Computed values

Q: What does HSE06 hybrid DFT give for a substitutional bismuth atom complexed with a lattice vacancy (BiGe–VGe) in Ge?
A: The net spin moment (charge 0) is 1 μB, the net spin moment (charge -2) is 1 μB and the net spin moment (charge -3) is 0 μB.

Task: estimate the r2SCAN meta-GGA result for the Ca₁₀(PO₄)₆Te (011̄1) surface (P3̄) (outermost layer O, subsurface Ca and O).
Answer: filled surface states above valence top 0.46 eV, empty surface states below conduction bottom 0.82 eV and tensile surface stress averaged over directions -0.7 N/m

Q: What does r²SCAN+rVV10 give for the (010) surface of Rb2S5 (P212121) (ending in half a plane of Rb2S2 over S, S, S, RbS, RbS, S, S, S and Rb2S2, from the bulk band edges)?
A: The ionization energy is 4.6 eV.

Task: estimate the PBE0 result for oxygen-site nitrogen complexed with oxygen-site nitrogen (NO–NO) in baddeleyite (ZrO₂).
Answer: binding energy (positive if they attract) (N_O(+2) + N_O(+2) → N_O–N_O(+4)) 3.32 eV, binding energy (positive if they attract) (N_O(+1) + N_O(+2) → N_O–N_O(+3)) 3.71 eV, binding energy (positive if they attract) (N_O(+1) + N_O(+1) → N_O–N_O(+2)) 3.37 eV, binding energy (positive if they attract) (N_O(-1) + N_O(+2) → N_O–N_O(+1)) 2.34 eV and binding energy (positive if they attract) (N_O(-1) + N_O(-1) → N_O–N_O(-2)) -0.21 eV

Task: estimate the r2SCAN meta-GGA result for the GaAl₇O₁₂ (011̄2) surface (R3̄) (outermost layer half a layer of O, subsurface 4 O and 4 Al, from the bulk band edges).
Answer: electron affinity 2.6 eV

Q: What does r2SCAN meta-GGA give for a neutral silicon vacancy defect (VSi) in B20 CrSi (Si-rich)?
A: The formation energy is 2.4 eV.

Task: estimate the r²SCAN with HSE06 band edges result for aluminum-site nickel (NiAl) in Al₂AsP (P4̄m2).
Answer: unpaired electrons (charge +1) 2, unpaired electrons (charge 0) 3 and unpaired electrons (charge -1) 2

Task: estimate the r2SCAN meta-GGA result for a configurationally random alloy of Mo₀.₇₅Nb₀.₂₅Pt (Pmma).
Answer: mixing energy -11.2 meV/atom, interaction parameter -0.119 eV per shared site, net spin moment 0.00 μB/atom, density 15.67 g/cm³ and volume above Vegard's law -0.2 %

Q: What does HSE06 hybrid DFT give for barium-site lanthanum (LaBa) in Ba₃W₂O₉ (R3̄c)?
A: The transition level above valence band (+1/-1) is 3.94 eV and the transition level below conduction band (+1/-1) is 1.07 eV.

Task: estimate the r²SCAN+rVV10 result for a configurationally random alloy of Ga₀.₁₀₄In₀.₈₉₆Se (P6₃/mmc).
Answer: formation energy -0.7 eV/atom

Q: What does r2SCAN meta-GGA give for the (110) facet of permingeatite (Cu₃SbSe₄) (outermost layer CuSbSe₂, subsurface Se)?
A: The work function is 5.3 eV.

Task: estimate the HSE06 hybrid DFT result for interstitial Nb in DyNbO4 (I41/a) (remark: further charges may be stable; 4f levels left out).
Answer: transition level above valence band (+1/0) 4.29 eV, transition level below conduction band (+1/0) 1.17 eV, transition level above valence band (0/-1) 4.52 eV and transition level below conduction band (0/-1) 0.94 eV

Task: estimate the r²SCAN+U result for A-site-ordered perovskite BaLaCo₂O₆.
Answer: formation energy -2.2 eV/atom

Q: What does r2SCAN meta-GGA give for the (110) surface of C15 NbCr2 (Fd-3m) (ending in half a plane of Cr over NbCr)?
A: The work function is 4.3 eV.

Q: What does r2SCAN meta-GGA give for the CaZrGeO₅ (102̄) surface (P1̄) (outermost layer O, subsurface O and O)?
A: The outer atoms move out from slab middle (O) is -0.73 Å.

Task: estimate the HSE06 hybrid DFT result for TlHg₂PuBr₈ (P1̄).
Answer: computed layer band gap 3.19 eV

Task: estimate the r²SCAN+rVV10 with HSE06 band edges result for interstitial H in ZnTe (F-43m) (in the growth that favours it most).
Answer: formation energy with Fermi level in mid gap 2.17 eV

Task: estimate the r2SCAN meta-GGA result for the (0001) surface of CaSnTeO6 (P-31c) (ending in half a plane of Ca over 3 O).
Answer: outer atoms move out from slab middle (Ca) -0.53 Å

Task: estimate the HSE06 hybrid DFT result for oxygen-site nitrogen complexed with lanthanum-site zirconium (NO–ZrLa) in hexagonal La₂O₃ (P3̄m1) (remark: the host may rearrange around N_O–Zr_La(+5); N_O–Zr_La(+5) may not be converged; N_O(+4) may not be converged).
Answer: binding energy (positive if they attract) (N_O(+4) + Zr_La(+1) → N_O–Zr_La(+5)) 0.47 eV

Q: What does r2SCAN meta-GGA give for the BaYAgO₃ (011) surface (P2₁/m) (outermost layer Ba, subsurface O and AgO)?
A: The surface energy is 0.6 J/m2.

Q: What does HSE06 hybrid DFT give for cadmium-site terbium (TbCd) in CdZnTe₂ (P4̄m2) (remark: 4f levels left out)?
A: The transition level above valence band (+1/0) is 1.80 eV and the transition level below conduction band (+1/0) is 0.01 eV.

Q: What does r²SCAN+rVV10 give for the (010) surface of Al2Te2Se (Imm2) (ending in AlTe over Se)?
A: The empty surface states below conduction bottom is 0.12 eV and the tensile surface stress averaged over directions is 0.5 N/m.

Task: estimate the r²SCAN with HSE06 band edges result for silicon-site zirconium (ZrSi) in Si₂ON₂ (Cmc2₁).
Answer: zero phonon line (hole capture at charge -2) 5.31 eV, relaxation energy (hole capture at charge -2) 2.95 eV, emission peak if radiative (hole capture at charge -2) 2.36 eV and emission width at 300 K (hole capture at charge -2) 1.01 eV

Q: What does HSE06 hybrid DFT give for a lanthanum vacancy defect (VLa) in high-temperature La₂WO₆ (2a site at (0, 0.04, 0)) (remark: further charges may be stable)?
A: The transition level above valence band (+3/+2) is 0.72 eV, the transition level below conduction band (+3/+2) is 3.62 eV, the transition level above valence band (+2/+1) is 1.28 eV, the transition level below conduction band (+2/+1) is 3.06 eV, the transition level above valence band (+1/0) is 1.58 eV and the transition level below conduction band (+1/0) is 2.76 eV.

Task: estimate the HSE06 hybrid DFT result for the MgZn₂S₃ (010) surface (Imm2) (outermost layer ZnS, subsurface MgS, from the bulk band edges).
Answer: electron affinity 3.4 eV

Task: estimate the r²SCAN with HSE06 band edges result for an aluminum-on-sulfur antisite defect (AlS) in olivine-type MgAl₂S₄ (4c position, (x, y, z) = (0.07, 0.25, 0.77), growth chemical potentials minimizing the defect's E_form) (remark: further charges may be stable).
Answer: formation energy with Fermi level at valence band top (charge +3) -2.91 eV, formation energy with Fermi level at valence band top (charge +2) -1.05 eV, formation energy with Fermi level at valence band top (charge +1) 1.01 eV, formation energy with Fermi level at valence band top (charge 0) 3.89 eV, formation energy with Fermi level at valence band top (charge -1) 7.16 eV and formation energy with Fermi level at valence band top (charge -2) 10.77 eV

Q: What does r2SCAN meta-GGA give for the ZrRhP (001) surface (Pnma) (outermost layer Rh, subsurface P)?
A: The work function is 3.9 eV.

Q: What does HSE06 hybrid DFT give for the CoPO₃F·3H₂O (010) surface (P1̄) (outermost layer H, subsurface H and F, from the bulk band edges)?
A: The electron affinity is 1.6 eV.

Q: What does r2SCAN meta-GGA give for the HfTi₇N₈ (110) surface (Fm3̄m) (outermost layer half a layer of Ti₄N₄, subsurface HfTi₃N₄)?
A: The work function is 3.6 eV.

Q: What does HSE06 hybrid DFT give for the stannite Cu₂CdSnTe₄ (110) surface (outermost layer CdSnTe₂, subsurface Cu₂Te₂, from the bulk band edges)?
A: The ionization energy is 5.4 eV.

Task: estimate the r²SCAN with HSE06 band edges result for an oxygen vacancy defect (VO) in h-YInO₃ (6c site (0.31, 0, 0.1)) (remark: further charges may be stable).
Answer: unpaired electrons (charge +2) 0.00, unpaired electrons (charge +1) 1 and unpaired electrons (charge 0) 0.00

Q: What does r2SCAN meta-GGA give for a substitutional sulfur atom complexed with the chlorine interstitial (S_Si–Clᵢ) in Si (remark: the host may rearrange around S_Si–Cl_i(-1); at or just beyond a band edge in HSE06)?
A: The transition level above valence band (0/-1) is 0.89 eV.